First-principles data

Q: What does DFT (LDA) give for wurtzite GaN with Sc on 25% of the cation sites ((0001) film at -3% biaxial strain, one quasi-random Ga36Sc12N48 cell) (remark: not checked against measurements)?
A: The longitudinal sound speed along c at open circuit is 7.84 km/s.

Q: What does DFT (LDA) give for wurtzite ZnO with Mg on 66.7% of the cation sites ((0001) film at -2% biaxial strain, one quasi-random Mg32Zn16O48 cell) (remark: not checked against measurements)?
A: The longitudinal sound speed along c at open circuit is 7.87 km/s.

Task: estimate the DFT-HSE06 result for wurtzite-structure GaN containing 12.5 at.% lithium and 25 at.% titanium relative to total cations (0 GPa, Ga$_{30}$Ti$_{12}$Li$_{6}$N$_{48}$ quasirandom supercell, single configuration) (remark: not checked against measurements).
Answer: longitudinal sound speed along c at open circuit 6.88 km/s

Q: What does DFT-r2SCAN give for wurtzite AlN with silicon substituted on 6.25% of cation sites and a compensating cation-vacancy concentration of 2.08% of cation sites ((0001) film, equibiaxial strain -3%, one SQS realization, cell contents Al$_{44}$Si$_{3}$N$_{48}$) (remark: not checked against measurements)?
A: The longitudinal sound speed along c at open circuit is 11.76 km/s.